Calculated properties

compound & space group & functional & volume [Å³/atom] \\
\hline
Rb3K3OTe2 & Fmm2 & DFT-r2SCAN & 35.9 \\